Within PET-OMat-S (machine-learned potential), Ti₂Co₂Al (space group Immm, no. 71) is found to have a bulk modulus of 153 GPa. Within PET-OMat-S (machine-learned potential), Ta₃Ag₂Au (space group C2/m, no. 12) is found to have a bulk modulus of 167 GPa. SiBiTe3 (space group P-31m) was studied in LDA, where its bulk modulus equals 27 GPa. Cd3Hg2SeTe4 (space group I-4m2) was studied in Stillinger-Weber (force field), where its bulk modulus equals 44 GPa. Within PBEsol, RuPt₃ (space group Pm-3m, no. 221) is found to have a bulk modulus of 304 GPa. Within SevenNet-l3i5+D3(BJ) (machine-learned potential), Ba₂PSbO₆ (space group Fm-3m, no. 225) is found to have a bulk modulus of 136 GPa. Within PET-OMAD-S (machine-learned potential), ZnGa₄As₄S (space group R3m, no. 160) is found to have a bulk modulus of 65 GPa. Within PBEsol, Rh₄CuAl₅ (space group P4/mmm, no. 123) is found to have a bulk modulus of 193 GPa. Within PBEsol, LuTaS₄ (space group P2/c, no. 13) is found to have a bulk modulus of 83 GPa. Within PET-OMAD-S (machine-learned potential), Pd (space group R-3m, no. 166) is found to have a bulk modulus of 197 GPa. In the lab, Pd (fcc, Fm-3m) shows a bulk modulus of 181 GPa (298 K). HfZrInN (space group P-3m1, no. 164) was studied in MACE-MPA-0 (machine-learned potential), where its bulk modulus equals 146 GPa. Within PET-OMat-S (machine-learned potential), ordered Pb₂CdS₁.₅Se₁.₅ (space group C2/m, no. 12) is found to have a bulk modulus of 52 GPa. Within rVV10, WVS₃Te (space group P3m1, no. 156) is found to have a bulk modulus of 51 GPa. Within PBEsol, Cd₆S₃Se₂Te (space group P3m1, no. 156) is found to have a bulk modulus of 53 GPa. Within rVV10, RbTaSCl4 (space group C2) is found to have a bulk modulus of 16 GPa. Within PBEsol, ordered GaP₀.₂₅As₀.₅Sb₀.₂₅ (space group R3m, no. 160) is found to have a bulk modulus of 66 GPa. Rh₂Ni₄AlGe₅ (space group I4/mmm, no. 139) was studied in PET-OMat-S (machine-learned potential), where its bulk modulus equals 147 GPa. BaSr2O3 (space group Immm) was studied in rigid-ion Morse (force field), where its bulk modulus equals 68 GPa. Within rVV10, LaY3O4Br2I2 (space group I4mm) is found to have a bulk modulus of 39 GPa. Li5H4F (space group C2/m) was studied in SevenNet-l3i5 (machine-learned potential), where its bulk modulus equals 28 GPa. SrMnAs (space group P4/nmm, no. 129) was studied in r²SCAN+D3(BJ) (remark: not the ground state; doubtful: it relaxed to a cell whose proportions differ from the given one's by over 8%), where its bulk modulus equals 25 GPa. LaYOs₂Ge₂Si₄ (space group Amm2, no. 38) was studied in SevenNet-l3i5 (machine-learned potential), where its bulk modulus equals 111 GPa. KBiNb₂O₆ (space group P4mm, no. 99) was studied in HSE06, where its bulk modulus equals 160 GPa. BaYSe2F (space group P4/mmm) was studied in PBEsol, where its bulk modulus equals 60 GPa. Within r2SCAN, CoRh (space group Amm2) (remark: doubtful) is found to have a bulk modulus of 232 GPa. Within r2SCAN, Sr3Ag2Mg2P4 (space group P-3m1) is found to have a bulk modulus of 61 GPa. ScIr₂In (space group P4/mmm, no. 123) was studied in PET-OMat-S (machine-learned potential), where its bulk modulus equals 174 GPa. Within PBEsol, ZrVW (space group P4/nmm, no. 129) is found to have a bulk modulus of 157 GPa. TlGa₄AlSb₆ (space group P3m1, no. 156) was studied in PBEsol, where its bulk modulus equals 48 GPa. YRu₂Cu₂C (space group P4/mmm, no. 123) was studied in PBEsol, where its bulk modulus equals 189 GPa. Within PBEsol, RbKAgSb (space group Ama2, no. 40) is found to have a bulk modulus of 18 GPa. Within PBEsol, Ti4InAlC2 (space group P-6m2) is found to have a bulk modulus of 143 GPa.